[r²SCAN+rVV10//rev-vdW-DF2] reaction Al(CH3CH(CH2)CH3)2* → Al(CH3CH(CH2)CH3)* + CH3CH(CH2)CH3* on Al/Cu-terminated θ-CuAl2(101) (remark: the same calculation in rev-vdW-DF2 missed its lab check): E_a from the adsorbed reactant = 0.35 eV
[DFT (PBEsol)] Mn diffusion along the coincidence interface of Cu(111) with C-terminated 3C-SiC(-1-1-1), 13:9 supercell match, relative rotation 13.9°, with the strain (-1.4% and -1.4%) applied to SiC (remark: the same calculation in r2SCAN missed its lab check; an idealized interface): segregation energy referenced to the solute's lowest-energy site in bulk Cu (negative values favor segregation) = -0.68 eV
[PBEsol on HSE06 geometries] corundum (aluminium oxide), Zn_Al-Hf_Al, charge -1, spin 1/2, about C1 symmetry, nucleus: Hf with 6 O at 1.96 to 2.20 Å, part of the defect and with the most spin (remark: hardly checked against measurements for such a metal; the orbital term is left out, and may be large; the isotropic part lacks core polarization): ¹⁷⁷Hf isotropic hyperfine parameter a_iso = -10.2 MHz, axial part (A∥ − A_iso)/2 of the ¹⁷⁷Hf hyperfine tensor = -18.1 MHz
[RPBE] InP (indium(III) phosphide) [F-43m], ordered alloy with Si substituting for 1 of 8 P atoms, charge-neutral In8P7Si cell with F-43m symmetry: average lattice constant a (per host unit cell) = 6.038 Å